Simulation summary

| Compound | Symmetry | System | Functional | Remark | Result |
|---|---|---|---|---|---|
| GaAs (gallium monoarsenide) | F-43m | N_As at the (111) CTB, rotation twin, q = 0, ΔE = E(defect at twin) − E(defect in bulk) | r²SCAN (VASP) | not checked against measurements | site energy at 1.2 Å from the fault center toward the cation face (hexagonal stacking) 0.015 eV; site energy at 2.1 Å from the fault center toward the anion face (cubic stacking) 0.010 eV; segregation energy in a cubic-stacked layer 4.5 Å from the fault centre towards the cation face 0.005 eV; site energy at 5.3 Å from the fault center toward the anion face (cubic stacking) -0.001 eV |
| clean TiN (100) facet | - | MoOF4 adsorbed on a full inhibitor layer of acetylacetone (enol) (bound by Hacac → C5H7O2* + ½ H2; 3.4 per nm²), 1.78 nm² periodic slab model | transition-state theory on optB88-vdW//r²SCAN+rVV10 | not checked against measurements; each molecule is taken to wait as the bound ion; its electronic state is in doubt; the adsorbed precursor is ionized, so this holds only at about one per cell; with estimated vibrations | k_B T² d ln k_des/dT for molecular desorption at 400 °C 1.52 eV; 250 °C rate constant for desorption as the intact molecule, as log10(k/s⁻¹) 1.3; 400 °C rate constant for desorption as the intact molecule, as log10(k/s⁻¹) 4.6; 550 °C rate constant for desorption as the intact molecule, as log10(k/s⁻¹) 6.6 |
| amorphous InGaO_x (In/Ga = 3/1) | - | O atom (neighbours In at 2.04 Å (which has 5 O), In at 2.11 Å (6 O), In at 2.12 Å (6 O); 2.55 Å from the defect) at an O vacancy holding one H (charge -1; as H on metal; the missing O was bonded to 1 In and 2 Ga; nearest metals Ga at 1.7 Å, Ga at 1.9 Å, In at 2.0 Å, In at 3.2 Å and Ga at 3.2 Å) | r²SCAN | not checked against measurements; a learned potential made the glass; it may ionize in a larger cell; metals trap two of the electrons, and in HSE06 such forms are almost never as stable as charge +1; without the cell's charged background, about 0.2 eV higher per unit of positive charge; with the core hole its sign may differ | O 1s BE shift (initial state only) vs. mean O BE of the defect-free film -0.24 eV; initial-state O 1s core-level binding energy shift relative to the same atom in the defect-free structure -0.69 eV |
| amorphous InGaZnO4 quenched at 270 K/ps | - | 12 O atoms (those within 4 Å of the defect) at an O vacancy (charge +2; the missing O was bonded to 1 In, 2 Ga and 1 Zn; nearest metals Ga at 2.1 Å, In at 2.2 Å, Ga at 2.3 Å, Zn at 2.4 Å and Ga at 3.6 Å) | r²SCAN | not checked against measurements; a learned potential made the glass; without the cell's charged background, about 0.2 eV higher per unit of positive charge | mean O 1s ΔBE (initial state, same atoms, defective minus defect-free) 0.45 eV |
| SiOCH, modeled as methylated amorphous SiO2 with 2.8 Si-CH3 and 1.4 OH per nm² | - | reaction O-H* + Ru(cymene)(chd) → O-Ru(cymene)(chd·H)* (Ru(cymene)(chd) = (1,3-cyclohexadiene)(p-cymene)ruthenium), 1.45 nm² periodic slab model | r²SCAN+rVV10 | this method missed its lab check on barriers; a lower path may exist; one patch of a glass that a learned potential made; the slab may have a lower form | transition-state energy relative to the adsorbed state 0.94 eV; apparent barrier (transition state vs. separated reactants) 0.00 eV |
| step in which adsorbed CH2C(O)CHCCHC and adsorbed O react to give adsorbed CHC(O)CHCCHC and adsorbed OH on Ru(0001) | - | - | rev-vdW-DF2 | not checked against measurements | energy of reaction with all species adsorbed separately 0.97 eV |
| amorphous In-Ga oxide (In:Ga = 1:1) | - | In atom (bonded to 6 O and 1 H; to 6 O without the defect; 2.33 Å from the defect) at interstitial H (charge -1; as H on metal; nearest metals In at 1.9 Å, In at 2.3 Å, In at 2.7 Å, In at 3.2 Å and Ga at 3.4 Å) | r²SCAN | such values missed their lab check, which had only other elements; a learned potential made the glass; usually not the lowest form at this charge | nuclear quadrupole interaction constant C_Q(¹¹⁵In) -176 MHz; electric-field-gradient (EFG) asymmetry η 0.88 |
| amorphous Si3N4 with 4.3 NH2 and 4.3 NH per nm² | - | reaction N-H* + Ru(cymene)(chd) → N-Ru(cymene)(chd·H)* (Ru(cymene)(chd) = (1,3-cyclohexadiene)(p-cymene)ruthenium) at a full inhibitor layer of acetylacetone (enol) (bound by Hacac + NH2* → C5H7O2* + NH3; 3.4 per nm²), less one molecule per cell,, 1.16 nm² cell, gas at 10 Pa | transition-state theory on optB88-vdW//r²SCAN+rVV10 | not checked against measurements; a by-product's leaving isn't counted; a higher saddle may lie on the way; a spectator ligand has slipped on or left its metal; crowded by its periodic images; from a constrained structure, not a true saddle; its edge-sharing tetrahedra may be unusually reactive; one patch of a glass that a learned potential made; other bonds change too; the slab has a lower form; with estimated vibrations | log10 of the net rate per site in s⁻¹ at 150 °C, ignoring competing reactions -43.6; log10 of the net rate per site in s⁻¹ at 250 °C, ignoring competing reactions -35.5; log10 of the net rate per site in s⁻¹ at 350 °C, ignoring competing reactions -29.9 |
| 2H-MoSe2 (P63/mmc) with a substitutional Nb_Mo density of 5.0×10²⁰ cm⁻³ (3.12% of the Mo sublattice) | - | layered crystal in bulk form, neutral dopant superlattice, r2SCAN+rVV10 cell parameters of the undoped host, SOC excluded | TASK on r²SCAN+rVV10 geometries | not checked against measurements | free holes per dopant 1 |
| the reaction SiI2CH2CHCH2* → SiICH2CHCH2* + I* on Ni/Si-terminated NiSi(111) | - | - | harmonic transition-state theory on RPBE//rev-vdW-DF2 | the surface itself rearranges | log10(k_rev/s⁻¹) at 300 °C, per site at unit coverages 6.4 |
| the gas-phase reaction HfCl3(OMe) → HfHCl3 + HCHO | - | - | ωB97M-V//PBE0-D3(BJ) | not checked against measurements; the saddle lies below the separated products | enthalpy of activation at 298 K (one step) 247.6 kJ mol⁻¹; G_TS − G_reactants at 298 K and 1 bar, single step 247 kJ mol⁻¹; G_TS − G_reactants at 500 K and 1 bar, single step 245 kJ mol⁻¹; G_TS − G_reactants at 700 K and 1 bar, single step 242 kJ mol⁻¹ |
| the gas-phase reaction TiCp(NMe2)3 + NH3 → TiCp(NH2)(NMe2)2 + HNMe2 | - | - | transition-state theory on ωB97M(2)//PBE0-D3(BJ) | not checked against measurements; the barrier from the reactants' complex may be much higher | common logarithm of the pseudo-unimolecular rate constant in s⁻¹ at 200 °C with the co-reactant at 100 Pa -7.0; common logarithm of the pseudo-unimolecular rate constant in s⁻¹ at 300 °C with the co-reactant at 100 Pa -5.5; common logarithm of the pseudo-unimolecular rate constant in s⁻¹ at 400 °C with the co-reactant at 100 Pa -4.4 |
| fluorine-terminated m-ZrO2(-111) with a F surface density of 18.0 nm⁻² | - | ligand transfer F* + BCl3 → Cl* + BFCl2, which hands Cl to a top Zr atom (originally bonded to 5 F and 3 O; already with 2 Cl in place of as many F), in-plane supercell area: 1.33 nm2 | transition-state theory on HSE06-D3(BJ)//r²SCAN+rVV10 | r2SCAN+rVV10 missed its lab check on barriers; a surface atom is also pulled from its site; the starting surface has a lower form; the surface is metastable, as it has a lower form | log10 of the rate of passing over the activation barrier in s⁻¹ per available site, gas reactant at 1 Torr, 150 °C -4.1; log10 of the rate of passing over the activation barrier in s⁻¹ per available site, gas reactant at 1 Torr, 250 °C -3.2; log10 of the rate of passing over the activation barrier in s⁻¹ per available site, gas reactant at 1 Torr, 350 °C -2.5; log10(k/s⁻¹) from the adsorbed state at 150 °C 0.5; log10(k/s⁻¹) from the adsorbed state at 250 °C 2.6; log10(k/s⁻¹) from the adsorbed state at 350 °C 3.9 |
| the Σ9 (114)[1-10] symmetric tilt grain boundary in fcc Al | - | - | GGA-PBEsol | not checked against measurements | work of separation 1.89 J m-2 |
| H at an interstitial site in amorphous In-Ga-Zn oxide (In:Ga:Zn = 1:4:1 at. ratio) | - | structure 6, 174 atoms per cell | HSE06 (relaxed in HSE06) + transition-state theory with r²SCAN prefactors | a learned potential made the glass; the activation energy is too high, to judge by measurements | E_a from an Arrhenius fit of the defect diffusivity over 100–400 °C, charge state +1 1.49 eV; log10 of the frequency factor D_0 for diffusion in cm²/s, charge +1, 100–400 °C -0.8 |
| aqueous half-reaction [Ru(NH3)5(H2O)]³⁺ + e⁻ ⇌ [Ru(NH3)5(H2O)]²⁺ | - | - | ωB97M-V/C-PCM//B3LYP-D4 with no outer waters and a literature proton hydration energy | the same calculation in ωB97M-V/SMD missed its lab check | E⁰ vs. standard hydrogen electrode 0.72 V |
| (2×1)-reconstructed Si(100) carrying one F on every dimer atom | - | etch step (*Ge)2SiF2 + F2(g) → (*Ge)SiF3 + *GeF (F2 breaking the Si-Ge back bond; once the site has reacted with 1 F2; Ge in place of three of the site's Si neighbours), in-plane supercell area: 1.18 nm2 | r²SCAN+rVV10 | a ligand bridges two atoms, which the equation doesn't show | ΔE_ZPE for the reaction, from isolated reactants to product 0.07 eV |
| NiAl(110) with 1.1 bromine atoms per square nanometre on the terrace | - | etch step *Al + *Br → AlBr(g) (the Al is an adatom, and takes Br from the terrace), in-plane supercell area: 0.92 nm2 | RPBE//r²SCAN+rVV10 | not checked against measurements; a higher saddle may lie on the way | forward activation energy 0.01 eV; reverse barrier from the adsorbed products 1.31 eV; effective activation energy E_a,eff (largest uphill climb from any state to a later one, desorption included) 1.97 eV |
| rock salt AlN with Hf on 8.33% of the cation sites and C on 8.33% of the anion sites | - | stress-free, one quasi-random Al44Hf4C4N44 cell | LDA | not checked against measurements | cell length a 4.087 Å |
| interstitial H in amorphous In-Zn oxide (In:Zn = 1:2) | - | - | HSE06 (relaxed in HSE06) | a learned potential made the glass; probably too shallow; leaves out levels buried in the valence band; some of its traps are shallow in r2SCAN, and may ionise in a larger cell | inter-site standard deviation of the occupied Kohn-Sham eigenvalue of H, charge -1 0.24 eV |
| single Lu vacancy at the Lu-terminated LuSi(010) surface (CrB type) | - | unreconstructed, termination with the lowest surface energy | r²SCAN | not checked against measurements; uses lower magnetic states in which it wasn't relaxed; this ideal face wouldn't be stable in equilibrium | ν_0 across [001] from the Vineyard formula 16 THz; abs(ν‡), imaginary mode at the transition state, across [001] 1.5 THz |
| adsorbed SiBrCl3 on Si-terminated Mo5Si3(110) | - | - | RPBE//rev-vdW-DF2 | the same calculation in rev-vdW-DF2 missed its lab check | ΔE_ads (negative for stable adsorption) 0.25 eV; E_f (vs. HCl(g), SiH4(g), HBr(g), H2(g)) -2.46 eV |
| SiI3CH2CHCH2 adsorbed on the Co/Si termination of CoSi(100) | - | - | detailed balance with unit sticking on r²SCAN+rVV10//rev-vdW-DF2 | the same calculation in rev-vdW-DF2 missed its lab check on binding energies; the slab's lower magnetic state isn't used | log10 of the desorption rate constant in s⁻¹ at 200 °C -7.8; log10 of the desorption rate constant in s⁻¹ at 300 °C -3.0; log10 of the desorption rate constant in s⁻¹ at 400 °C 0.3 |
| adsorbed InCl3 on a bare α-Al2O3 (0001) surface | - | coverage 0.73 × 10¹⁴ cm⁻², molecular state | rev-vdW-DF2//r²SCAN+rVV10 | not checked against measurements; counts from the monomer, though the vapour can be largely dimers | binding energy to the surface (negative if bound) -4.47 eV |